β-MoSi2 in P6222, No. 180 was studied in r2SCAN (remark: doubtful: two programs disagree under PBEsol), where its k (589 nm) equals 2.633.

The (100) face of Ca-Mg-Y compound Ca2Mg5Y in I4/mmm, No. 139 (5.3 Å thick film) was studied in LDA, where its work function Φ equals 3.32 eV.